r2SCAN meta-GGA gives Cs3Na2TaO5 in P-1 a calculated bandgap energy of 3.35 eV.